crystal & system & theory & remark & result \\
\hline
reaction Ni(CH2CHCH2)(Cp)* → Ni(CH2CHCH2)* + (Cp)* on Al/Ni-terminated NiAl(110) & - & RPBE//rev-vdW-DF2 & the saddle is mainly another motion than the bond's breaking; the reactant is unbound in this method, so this means little & forward activation barrier from the adsorbed reactant 1.77 eV \\
reaction C2* → 2 C* on N-terminated ε-TaN(10-11) & - & rev-vdW-DF2 & this method missed its lab check; a much lower path may exist & forward activation barrier from the adsorbed reactant 3.37 eV \\
reaction N2* → 2 N* on Ni/Si-terminated NiSi(010) (axes b < a < c) & - & optB88-vdW//rev-vdW-DF2 & the same calculation in rev-vdW-DF2 missed its lab check; a much lower path may exist & forward activation barrier from the adsorbed reactant 1.55 eV; transition-state energy relative to the gas-phase reactant 1.21 eV \\
BF* dissociation to B* and F* on the Rh(111) surface & - & RPBE//rev-vdW-DF2 & - & forward activation barrier from the adsorbed reactant 2.69 eV \\
*CH3CH(CH3)CH(CH3)CH3 → *CH3CH(CH3)C(CH3)CH3 + *H over Ru(10-11) & - & optB88-vdW//rev-vdW-DF2 & the same calculation in rev-vdW-DF2 missed its lab check & forward activation barrier from the adsorbed reactant 0.88 eV; transition-state energy relative to the gas-phase reactant 0.00 eV \\
dissociation of CH3C(C)(CH2)NH2* into CH3C(CH2)NH2* and C* on Mo/N-terminated β-Mo2N(001) & - & optB88-vdW//rev-vdW-DF2 & the same calculation in rev-vdW-DF2 missed its lab check & forward activation barrier from the adsorbed reactant 0.74 eV \\
TiHCl3* → TiCl3* + H* step on the Al-terminated γ-TiAl(110) slab & - & r2SCAN+rVV10//rev-vdW-DF2 & the same calculation in rev-vdW-DF2 missed its lab check; the slab's lower magnetic state isn't used & forward activation barrier from the adsorbed reactant 0.60 eV \\
the reaction MoO2(acac)2* → MoO(acac)2* + O* on Mo(110) precovered with 9.1 H per nm² & 1.75 nm² cell, acac: acetylacetonate & RPBE//rev-vdW-DF2 & the barrier may be too high, as the path starts above the reactants' lowest state; only an estimate, as no saddle converged & forward activation barrier from the adsorbed reactant 0.81 eV; transition-state energy relative to the gas-phase reactant -1.41 eV \\